{"formula": "ZnIrCoNb", "sg": "F-43m, cubic", "xc": "r²SCAN", "permittivity at 633 nm (ε1)": 16, "permittivity at 633 nm (ε2)": 23}